{"formula": "clean copper (111) surface", "case": "bis(ethylcyclopentadienyl)ruthenium adsorbed on a full inhibitor layer of 1,2-ethanedithiol (bound by ethanedithiol → C2H5S2* + ½ H2; 6.1 per nm²), cell footprint 1.48 nm²", "xc": "transition-state theory on rev-vdW-DF2//r²SCAN+rVV10", "remark": "not checked against measurements; with estimated vibrations", "log10 of the rate constant of molecular desorption in s⁻¹ (150 °C)": 11.9}
{"formula": "clean TiN(100)", "case": "bis(ethylcyclopentadienyl)ruthenium adsorbed on a full inhibitor layer of 1-octanethiol (bound by OctSH → C8H17S* + ½ H2; 5.6 per nm²), cell footprint 1.78 nm²", "xc": "transition-state theory on optB88-vdW//r²SCAN+rVV10", "remark": "not checked against measurements; its electronic state is in doubt; with estimated vibrations", "log10 of the rate constant of molecular desorption in s⁻¹ (150 °C)": 11.7, "log10 of the rate constant of molecular desorption in s⁻¹ (250 °C)": 13.0}
{"formula": "clean ruthenium (0001) surface", "case": "tricarbonyl(trimethylenemethane)ruthenium adsorbed on a full inhibitor layer of FC6H4NH2 (bound by FC6H4NH2 → C6H5NF* + ½ H2; 2.5 per nm²), cell footprint 1.57 nm²", "xc": "transition-state theory on rev-vdW-DF2//r²SCAN+rVV10", "remark": "not checked against measurements; with estimated vibrations", "log10 of the rate constant of molecular desorption in s⁻¹ (150 °C)": 12.2}
{"formula": "amorphous SiO2 with 4.1 OH per 100 Å² of surface", "case": "trimethylgallium adsorbed on a full inhibitor layer of (dimethylamino)trimethylsilane (bound by SiMe3(NMe2) + H* → SiC3H9* + C2H7N; 2.8 per nm²), less one molecule per cell,, cell footprint 1.45 nm²", "xc": "transition-state theory on optB88-vdW//r²SCAN+rVV10", "remark": "not checked against measurements; one patch of a glass that a learned potential made; the slab has a lower form; with estimated vibrations", "log10 of the rate constant of molecular desorption in s⁻¹ (150 °C)": 11.2, "log10 of the rate constant of molecular desorption in s⁻¹ (250 °C)": 12.8}
{"formula": "a-HfO2 (6.7 OH/nm²) bearing O-WF5* from O-H* + WF6 → O-WF5* + HF", "case": "H2 adsorbed, cell footprint 1.19 nm²", "xc": "transition-state theory on ωB97M-V//r²SCAN+rVV10", "remark": "not checked against measurements; one patch of a glass that a learned potential made; the precursor's own reaction is doubtful", "log10 of the rate constant of molecular desorption in s⁻¹ (150 °C)": 12.7, "log10 of the rate constant of molecular desorption in s⁻¹ (250 °C)": 12.9, "log10 of the rate constant of molecular desorption in s⁻¹ (350 °C)": 13.0, "log10 of the rate constant of molecular desorption in s⁻¹ (450 °C)": 13.0}